Calculated properties

Compound; Symmetry; Method; Result
cubic ScGd3C; Pm-3m; DFT (r2SCAN); "electronic density of states near the Fermi level (within about 0.2 eV) 1.072 states/eV per atom; DOS spin polarization near E_F 36.56 %; shear modulus (VRH average) 32.03 GPa; Hill-averaged Young's modulus 82.23 GPa; single-crystal elastic constant C11 114.2 GPa; single-crystal elastic constant C12 37.88 GPa"
tetragonal Ge2Sn; I-4m2; HSE12s; electronic density of states near the Fermi level (within about 0.2 eV) 0.007 states/eV per atom
tetragonal Mo5W2Zr; I4/mmm; optB88-vdW; electronic density of states near the Fermi level (within about 0.2 eV) 0.550 states/eV per atom
orthorhombic AlCu2Ru; Pmmm; HSEsol; "electronic density of states near the Fermi level (within about 0.2 eV) 0.241 states/eV per atom; mean magnitude of the group velocity on the Fermi surface 6.791 10⁵ m/s"